Computed values

Crystal & Symmetry & Functional & Result \\
\hline
2H-tantalum disulfide & - & hybrid DFT (HSE06) & sizes of the largest moments within atomic spheres (Ta) 0.37 μB \\
triclinic C13H11CuN3O2S & P-1, No. 2 & hybrid DFT (HSE06) & sizes of the largest moments within atomic spheres (Cu) 0.75 μB \\
monoclinic Ag2Ni(BO3)2 & C2/m, No. 12 & hybrid DFT (HSE06) & sizes of the largest moments within atomic spheres (Ni) 1.79 μB; sizes of the largest moments within atomic spheres (O) 0.23 μB; sizes of the largest moments within atomic spheres (Ag) 0.20 μB \\
ZnMn(CO3)2 & R-3 & hybrid DFT (HSE06) & sizes of the largest moments within atomic spheres (Mn) 4.32 μB \\
tetragonal Sr2MnO3Br & P4/nmm, No. 129 & hybrid DFT (HSE06) & sizes of the largest moments within atomic spheres (Mn) 3.27 μB; sizes of the largest moments within atomic spheres (O) 0.15 μB \\
triclinic Cr(PO4)(OH) & P-1, No. 2 & hybrid DFT (HSE06) & sizes of the largest moments within atomic spheres (Cr) 1.74 μB \\
trigonal CaZnMnF6 (calcium zinc manganese fluoride) & P-31c, No. 163 & hybrid DFT (HSE06) & sizes of the largest moments within atomic spheres (Mn) 4.32 μB \\
Sr3Mn2O6 & R-3c & hybrid DFT (HSE06) & sizes of the largest moments within atomic spheres (Mn) 4.21 μB \\
monoclinic LaCeY2N4 (lanthanum cerium yttrium nitride) & P2/m, No. 10 & hybrid DFT (HSE06) & sizes of the largest moments within atomic spheres (Ce) 0.85 μB \\
monoclinic V4O7F5 & C2, No. 5 & hybrid DFT (HSE06) & sizes of the largest moments within atomic spheres (V) 0.39 μB \\
K2NaUBr8 & P2/m & hybrid DFT (HSE06) & sizes of the largest moments within atomic spheres (U) 1.17 μB \\
Ti11O14 & P-1 & hybrid DFT (HSE06) & sizes of the largest moments within atomic spheres (Ti) 0.85 μB \\